Calculated properties

Crystal & Symmetry & Case & Theory & Remark & Result \\
\hline
monoclinic Ga4Ir2Sc3 & C2/m, monoclinic & (110) surface plane, 7.8 Å film & vdW-DF-cx & - & density of states within about 0.2 eV of the Fermi energy 0.667 states/eV per atom \\
VW2Si6 & I4/mmm & (110) surface, 4.5 Å film & r2SCAN+SOC & - & density of states within about 0.2 eV of the Fermi energy 0.733 states/eV per atom \\
orthorhombic AlGa4La & Cmcm, orthorhombic & (110) surface plane, 4.3 Å film & DFT-PBEsol & - & density of states within about 0.2 eV of the Fermi energy 0.462 states/eV per atom \\
Cs2BiF6 & Fm-3m & (111) surface, 21.5 Å film & HSEsol & doubtful: the average over energy may be far from the value at the Fermi level itself, and can even change the other way & density of states within about 0.2 eV of the Fermi energy 0.522 states/eV per atom \\
cubic PdZn3 & Pm-3m, cubic & (111) surface plane, 8.8 Å film & WC & - & density of states within about 0.2 eV of the Fermi energy 0.465 states/eV per atom \\
hexagonal Al3NiTa2 & P63/mmc, hexagonal & (10-10) surface plane, 4.4 Å film & DFT-r2SCAN & - & density of states within about 0.2 eV of the Fermi energy 0.762 states/eV per atom \\
hexagonal Al3Cr & P63/mmc, hexagonal & - & DFT-r2SCAN & - & density of states within about 0.2 eV of the Fermi energy 0.307 states/eV per atom; DOS spin polarization near EF -9.11 %; maximum site-projected spin moment 3.172 μB \\
AlB2-type hafnium diboride & - & (11-20) surface plane, 7.8 Å film & DFT-PBEsol & - & density of states within about 0.2 eV of the Fermi energy 0.450 states/eV per atom \\
tetragonal InIr2Nb2 & P4/mbm, tetragonal & - & OFR2 & - & density of states within about 0.2 eV of the Fermi energy 0.528 states/eV per atom \\
orthorhombic Ni2B (dinickel boride) & Pnma, orthorhombic & (001) surface plane, 6.2 Å film & DFT-PBEsol & - & density of states within about 0.2 eV of the Fermi energy 0.583 states/eV per atom \\
rhombohedral Co4Ni2Pt & R3m, rhombohedral & (11-20) surface plane, 5.1 Å film & DFT-PBEsol & doubtful: the cell isn't fully relaxed & density of states within about 0.2 eV of the Fermi energy 1.253 states/eV per atom; DOS spin polarization near EF -70.58 %; maximum site-projected spin moment 1.983 μB \\
trigonal Ag5Al & P-3m1, trigonal & - & SCAN+rVV10 & - & density of states within about 0.2 eV of the Fermi energy 0.260 states/eV per atom \\
tetragonal Al5CoPd4 & P4/mmm, tetragonal & (101) surface plane, 11.6 Å film & DFT-PBEsol & - & density of states within about 0.2 eV of the Fermi energy 0.410 states/eV per atom; DOS spin polarization near EF 3.21 %; maximum site-projected spin moment 0.245 μB \\
IrGe4 & Ccce & (001) surface, 5.7 Å film & DFT-PBEsol & - & density of states within about 0.2 eV of the Fermi energy 0.511 states/eV per atom \\
monoclinic Mg3Ru2Y4 & P2/m, monoclinic & (110) surface plane, 10.2 Å film & DFT-PBEsol & - & density of states within about 0.2 eV of the Fermi energy 0.800 states/eV per atom \\
monoclinic AsBi3Se2 & C2/c, monoclinic & (010) surface plane, 13.8 Å film & DFT-PBEsol & - & density of states within about 0.2 eV of the Fermi energy 0.481 states/eV per atom \\